Calculated properties

Formula & System & Functional & Remark & Result \\
\hline
InGaZnO$_{4}$ quenched into the amorphous state at 3 K ps⁻¹ & nearest metal to an H on metal at an O vacancy holding one H (charge +1) & HSE06 ΔSCF on r2SCAN geometries & not checked against measurements; a learned potential made the glass; some sites include a lasting rearrangement of the glass & 1σ width of the Ga 2p core-level shift (CLS) distribution for the 10 sites where that species is Ga 0.26 eV; 1σ width of the Zn 2p core-level shift (CLS) distribution for the 9 sites where that species is Zn 0.30 eV \\
non-crystalline In–Ga–Zn oxide with [In]:[Ga]:[Zn] = 3:2:1 & metal atom (of those within 4 Å) whose 1s level changes most at an O vacancy (charge +2) & r2SCAN ΔSCF & not checked against measurements; a learned potential made the glass; some sites include a lasting rearrangement of the glass & 1σ width of the Ga 2p core-level shift (CLS) distribution for the 9 sites where that species is Ga 0.49 eV \\
gallium zinc oxide (amorphous, 5 Ga per 1 Zn) & metal with a share of the trapped electrons at an O vacancy holding one H (charge -1; with two electrons trapped on metals) & r2SCAN ΔSCF & not checked against measurements; a learned potential made the glass; some sites include a lasting rearrangement of the glass & 1σ width of the Ga 2p core-level shift (CLS) distribution for the 52 sites where that species is Ga 0.23 eV \\
indium gallium oxide (amorphous, 1 In per 1 Ga) & metal atom (of those within 4 Å) whose 1s level changes most at an O vacancy (charge +2) & HSE06 ΔSCF on r2SCAN geometries & not checked against measurements; a learned potential made the glass; some sites include a lasting rearrangement of the glass & 1σ width of the Ga 2p core-level shift (CLS) distribution for the 11 sites where that species is Ga 0.50 eV \\
non-crystalline In–Ga–Zn oxide with [In]:[Ga]:[Zn] = 2:1:3 & nearest metal to an H on metal at interstitial H (charge -1) & r2SCAN ΔSCF & not checked against measurements; a learned potential made the glass; some sites include a lasting rearrangement of the glass; most sites probably have a lower form & 1σ width of the Ga 2p core-level shift (CLS) distribution for the 5 sites where that species is Ga 0.27 eV; 1σ width of the In 3d core-level shift (CLS) distribution for the 6 sites where that species is In 0.12 eV \\
non-crystalline In–Ga–Zn oxide with [In]:[Ga]:[Zn] = 1:4:1 & nearest metal to an H on metal at interstitial H (charge -1) & LAK ΔSCF on r2SCAN geometries & not checked against measurements; a learned potential made the glass; some sites include a lasting rearrangement of the glass; most sites probably have a lower form & 1σ width of the Ga 2p core-level shift (CLS) distribution for the 21 sites where that species is Ga 0.27 eV; 1σ width of the In 3d core-level shift (CLS) distribution for the 6 sites where that species is In 0.28 eV; 1σ width of the Zn 2p core-level shift (CLS) distribution for the 5 sites where that species is Zn 0.34 eV \\
non-crystalline In–Ga–Zn oxide with [In]:[Ga]:[Zn] = 4:2:3 & nearest metal to an H on metal at an O vacancy holding one H (charge -1; with two electrons trapped on metals) & HSE06 ΔSCF on r2SCAN geometries & not checked against measurements; a learned potential made the glass; some sites may ionize in a larger cell; some sites include a lasting rearrangement of the glass; most sites are probably less stable than at charge +1 & 1σ width of the Ga 2p core-level shift (CLS) distribution for the 8 sites where that species is Ga 0.27 eV \\
non-crystalline In–Ga–Zn oxide with [In]:[Ga]:[Zn] = 3:1:1 & metal atom (of those within 4 Å) whose 1s level changes most at interstitial H (charge +1) & HSE06 ΔSCF on r2SCAN geometries & not checked against measurements; a learned potential made the glass & 1σ width of the Ga 2p core-level shift (CLS) distribution for the 4 sites where that species is Ga 0.16 eV \\
non-crystalline In–Ga–Zn oxide with [In]:[Ga]:[Zn] = 2:3:1 & nearest metal to an H on metal at an O vacancy holding one H (charge -1; with two electrons trapped on metals) & HSE06 ΔSCF on r2SCAN geometries & not checked against measurements; a learned potential made the glass; most sites may ionize in a larger cell; some sites aren't minima in HSE06; some sites include a lasting rearrangement of the glass; most sites are probably less stable than at charge +1 & 1σ width of the Ga 2p core-level shift (CLS) distribution for the 21 sites where that species is Ga 0.32 eV \\
amorphous In-Ga-Zn oxide (In:Ga:Zn = 1:1:4) & metal with a share of the trapped electrons at interstitial H (charge -1; with two electrons trapped on metals) & r2SCAN ΔSCF & not checked against measurements; a learned potential made the glass; most sites may ionize in a larger cell; some sites aren't minima in HSE06; some sites include a lasting rearrangement of the glass; most sites are probably less stable than at charge +1 & 1σ width of the Ga 2p core-level shift (CLS) distribution for the 5 sites where that species is Ga 0.43 eV \\